DFT results

formula  system  functional  remark  result
amorphous Y2Si2O7  reaction Y-O + H2O → Y-OH + H-O of one molecule with one Y-O bond, at one 2.31 Å bond picked as typical, with the attacked Y bonded to 7 O, and the leaving O to 1 Si and 2 Y at angles of 87° and 127° to the bond, at the transition state  r²SCAN+rVV10  a learned potential made the glass; other bonds change too; the highest of 2 saddles; the H passes by way of another atom; the attacked bond doesn't fully break  Bader effective charge of the Y being attacked 2.29 e; atoms-in-molecules (AIM) net charge of the leaving oxygen -1.50 e; Bader charge of the oxygen from the molecule -1.40 e; Bader charge q(H) of the transferred atom 0.65 e
Y₂O₃ in non-crystalline form  reaction Y-O + HF → Y-F + H-O of one molecule with one Y-O bond, at one 2.18 Å bond picked for a low product, with the attacked Y bonded to 6 O, and the leaving O to 3 Y at angles of 98° and 110° to the bond, in the product  r²SCAN+rVV10  a learned potential made the glass; other bonds change too; the molecule falls apart with no barrier; the attacked bond doesn't fully break  Bader effective charge of the Y being attacked 2.21 e; atoms-in-molecules (AIM) net charge of the leaving oxygen -1.44 e; Bader charge of the fluorine from the molecule -0.85 e; Bader charge q(H) of the transferred atom 0.64 e